Computed values

Task: estimate the PET-OMAD-S (machine-learned potential) result for a neutral Ag vacancy (site 4 of 4) in Ag₉Ga₂Sn (P4/mmm, no. 123) (24-atom cell, from the pure elements).
Answer: defect formation energy 0.6 eV

Task: estimate the r²SCAN+SOC result for a neutral Sc vacancy (next to 7 Ir, 1 Pt and 6 Sc) in Sc₆Ir₅Pt (Cmmm, no. 65) (36-atom cell, from the pure elements) (remark: doubtful: it includes the strain energy of another functional's geometry).
Answer: defect formation energy 3.9 eV

Q: What does PBEsol give for a neutral Y vacancy in YAuIn (P31m, no. 157) (27-atom cell, from the pure elements)?
A: The defect formation energy is 3.2 eV.

Task: estimate the PBEsol result for a neutral Br self-interstitial in Ba₄PtPdBr₂ (P2/m, no. 10) (32-atom cell, from the pure elements).
Answer: defect formation energy -1.9 eV

Task: estimate the SevenNet-0 (machine-learned potential) result for a neutral Ga antisite on the Al site (site 1 of 3) in Sr₂ZnGa₃Al₄ (P4̄m2, no. 115) (40-atom cell, from the pure elements).
Answer: defect formation energy -0.1 eV

Task: estimate the r²SCAN+D3(BJ)-ATM result for a neutral In vacancy (site 2 of 5) in In₅GaP₅Sb (Pmm2, no. 25) (24-atom cell, from the pure elements).
Answer: defect formation energy 2.6 eV

Task: estimate the BEEF-vdW result for a neutral Sc vacancy (14-fold site) in Sc₄IrCu₂Zn (R3̄m, no. 166) (32-atom cell, from the pure elements) (remark: doubtful: it includes the strain energy of another functional's geometry).
Answer: defect formation energy 2.5 eV

Task: estimate the HSE06 result for a neutral La vacancy in MgLa2Ni3Sb4 (P-4m2) (30-atom cell, from the pure elements) (remark: doubtful: it includes the strain energy of another functional's geometry).
Answer: defect formation energy 3.8 eV

Q: What does r2SCAN give for a neutral Ba vacancy in Ba₂AuIn₃Al₄ (P4̄m2, no. 115) (30-atom cell, from the pure elements)?
A: The defect formation energy is 3.5 eV.

Q: What does HSE06 give for a neutral Pt self-interstitial in Sr₃Pt₄Zn₄ (I4̄2m, no. 121) (33-atom cell, from the pure elements) (remark: doubtful: it includes the strain energy of another functional's geometry)?
A: The defect formation energy is 0.1 eV.

Task: estimate the SevenNet-0 (machine-learned potential) result for a neutral Ti antisite on the Co site (next to 5 Co, 1 Ni and 7 Ti) in Ti₅Co₆Ni (C2/m, no. 12) (24-atom cell, from the pure elements).
Answer: defect formation energy 0.3 eV

Q: What does PBEsol give for neutral N in an interstitial position in Hf₂Pd (Fd3̄m, no. 227) (24-atom cell, Hf-rich)?
A: The defect formation energy is -4.5 eV.

Q: What does rVV10 give for a neutral As self-interstitial in InGa₂Al₃As₆ (Pmm2, no. 25) (24-atom cell, from the pure elements) (remark: doubtful: it includes the strain energy of another functional's geometry)?
A: The defect formation energy is 3.4 eV.

Task: estimate the r²SCAN+D3(BJ)-ATM result for a neutral Zr self-interstitial in Zr₃Ti₂Pt₃ (P6₃/mcm, no. 193) (32-atom cell, from the pure elements).
Answer: defect formation energy 2.8 eV

Q: What does PBEsol+D3(BJ) give for a neutral Sn interstitial in Sn2SiGeO8 (C2) (24-atom cell, from the pure elements) (remark: doubtful: it includes the strain energy of another functional's geometry)?
A: The defect formation energy is 0.4 eV.

Task: estimate the r2SCAN result for a neutral In vacancy (site 1 of 3) in In₃Al₅P₆Sb₂ (Cm, no. 8) (48-atom cell, from the pure elements).
Answer: defect formation energy 3.5 eV

Q: What does AM05 give for a neutral Ru vacancy (next to 4 Co, 4 Ru and 4 Ta) in Ta₂Ru₃Co₃ (P4mm, no. 99) (32-atom cell, from the pure elements) (remark: doubtful: it includes the strain energy of another functional's geometry)?
A: The defect formation energy is 2.6 eV.

Task: estimate the PBEsol result for a neutral Bi vacancy (site 1 of 2) in Ca8AuBi5 (I-4) (28-atom cell, from the pure elements) (remark: doubtful).
Answer: defect formation energy 2.5 eV

Q: What does PBEsol give for a neutral S interstitial in Rb2CoNi2S4 (Fmmm) (36-atom cell, from the pure elements)?
A: The defect formation energy is 0.6 eV.

Task: estimate the HSE06 result for a neutral Si antisite on the Rh site (5-fold site) in SrRh₆Ge₃Si (P6̄m2, no. 187) (33-atom cell, from the pure elements) (remark: doubtful: it includes the strain energy of another functional's geometry).
Answer: defect formation energy 1.8 eV

Task: estimate the MS-PBEl result for neutral N in an interstitial position in Y₃PdZn₂ (P4/mmm, no. 123) (24-atom cell, from the pure elements) (remark: doubtful: it includes the strain energy of another functional's geometry).
Answer: defect formation energy -1.4 eV

Q: What does PBEsol give for a neutral In antisite on the Pd site in PdIn₂ (I4/mcm, no. 140) (24-atom cell, Pd-rich)?
A: The defect formation energy is 2.4 eV.

Q: What does r2SCAN give for a neutral As vacancy in CuAu-ordered Ga2AsSb (P-4m2) (32-atom cell, from the pure elements)?
A: The defect formation energy is 3.6 eV.

Q: What does r2SCAN give for a neutral Cu antisite on the Pd site in PdCuAl₂ (P4/mmm, no. 123) (32-atom cell, from the pure elements)?
A: The defect formation energy is 1.5 eV.

Task: estimate the PBEsol result for a neutral Y antisite on the Sn site in YAlSn₂ (P4/mmm, no. 123) (32-atom cell, from the pure elements).
Answer: defect formation energy -0.1 eV

Q: What does PET-OMat-S (machine-learned potential) give for neutral H in an interstitial position in YPt₃Ni₂ (P6/mmm, no. 191) (36-atom cell, from the pure elements)?
A: The defect formation energy is 0.4 eV.

Task: estimate the r²SCAN+D3(BJ) result for a neutral Br vacancy in Y₂O₂BrI (P4mm, no. 99) (48-atom cell, from the pure elements).
Answer: defect formation energy 4.6 eV

Task: estimate the r²SCAN+rVV10 result for a neutral S self-interstitial in Hf₃S₄Se₂ (P31m, no. 157) (27-atom cell, from the pure elements) (remark: doubtful: it includes the strain energy of another functional's geometry).
Answer: defect formation energy 1.5 eV

Q: What does r2SCAN give for neutral H in an interstitial position in TlMnSbI₆ (P312, no. 149) (27-atom cell, from the pure elements)?
A: The defect formation energy is 1.3 eV.

Q: What does optB88-vdW give for a neutral Ca vacancy (next to 1 Al, 6 Ca and 7 Mg) in Ca₆Mg₅Al (C2/m, no. 12) (24-atom cell, from the pure elements) (remark: doubtful: it includes the strain energy of another functional's geometry)?
A: The defect formation energy is 1.2 eV.

Task: estimate the PET-OMat-S (machine-learned potential) result for a neutral Eu vacancy in EuMn₂As₂ (P3̄m1, no. 164) (30-atom cell, from the pure elements).
Answer: defect formation energy 3.0 eV

Task: estimate the PET-MAD-S 1.6 (machine-learned potential) result for a neutral Cd vacancy (site 4 of 4) in Cd₄Hg₂S₃Se₃ (Pmm2, no. 25) (24-atom cell, from the pure elements).
Answer: defect formation energy 3.9 eV